Computed values

[DFT (PBE)] orthorhombic ordered Zr0.5Ti0.5Ge (Pmmn): lattice constant a = 3.829 Å, lattice constant b = 7.536 Å, lattice constant c = 4.948 Å, density = 6.614 g/cm³, mean distance to the nearest neighbour = 2.673 Å
[r2SCAN meta-GGA] α-lead tin fluoride (P4/nmm): computed band gap = 3.60 eV; vs experiment: PbSnF4 (fluorite, Fm-3m): band gap 3.5 eV (quenched to room temperature)
[SCAN] orthorhombic ordered Zr0.75Hf0.25O2 (Amm2) (remark: doubtful: it includes the strain energy of another functional's geometry): formation energy = -3.84 eV per atom
[DFT (PBE)] rhombohedral CsLaCl4 (R-3m), P = 4.5 GPa: volume = 29.9 Å³ per atom